Computed values

PET-MAD-S 1.6 (machine-learned potential) gives the (10-10) surface of Ag5Cu4 in P31m (8.3 Å film) a surface energy γ of 1.21 J/m². DFT-r2SCAN gives La2 Ni1 Ru3 in R-3m, #166 a lattice parameter a of 5.299 Å, a unit-cell parameter c of 13.48 Å, a crystal density of 9.723 g/cm³, a mean nearest-neighbour distance of 2.817 Å and a mean interatomic distance between ruthenium and its 6 nearest neighbouring atoms of 2.672 Å. DFT-r2SCAN gives a Zr dopant on a Sc site (Zr_Sc) (site 1 of 4) in N7 Sc4 Y3 in I4mm, #107 (5% Zr substitution) a lattice parameter a of 3.324 Å, a unit-cell parameter c of 32.68 Å, a ⟨d⟩ from the doped site to its 6 NNs of 2.293 Å and a ΔV/V (per-atom volumes) of -0.005 %. DFT-PBEsol predicts that a neutral missing vanadium atom (Va_V) (site 1 of 5) in Mo1 V11 in Immm, #71 (simulation box of 24 atoms) has a density of states within about 0.4 eV of the Fermi energy of 1.469 states/eV per atom. PET-OMat-S+D3(BJ) (machine-learned potential) predicts that ordered Sr0.5Ca0.5LaAgTe3 in Pm, #6 has a mean atomic volume of 31.1 Å3/atom. DFT-r2SCAN predicts that a Mg dopant on a Ti site (Mg_Ti) in Al8 Mo2 Ti1 in Cm, #8 (1 out of 5) has a lattice parameter a of 9.238 Å, a cell length b of 3.698 Å, a unit-cell parameter c of 10.05 Å, a ⟨d⟩ from the doped site to its 12 NNs of 2.889 Å and a ΔV/V (per-atom volumes) of 0.724 %. N12-SX predicts that a neutral Mn vacancy in a sheet of MnSnS4 (36-atom cell) (remark: doubtful) has a theoretical largest gap near EF of 0.647 eV and a theoretical E_gap (HOMO-LUMO) of 0.647 eV. r²SCAN+D3(BJ) predicts that a two-dimensional structure of Hf3 S2 Se2 Te2 in C2, #5 (number of layers: 2) has an E_vac − E_CBM of 4.94 eV. DFT-r2SCAN predicts that the (11-20) face of Cr1 F6 Mg1 in P312, #149 (d_slab = 9.6 Å) has an E_vac − E_CBM of 8.70 eV. DFT-PBEsol predicts that a neutral O interstitial in Mg4RhNi in I422 (24-atom cell, from the pure elements) has a formation energy E_f of -3.61 eV. optB88-vdW predicts that Hf1 N6 Y5 in C2/m, #12 has a density of states within about 0.4 eV of the Fermi energy of 0.125 states/eV per atom. r²SCAN+D3(BJ) gives a two-dimensional structure of F6 In1 Rh1 in C2/m, #12 (number of layers: 2) (remark: doubtful) a reciprocal of the direction-averaged inverse hole effective mass of 5.623 m_e.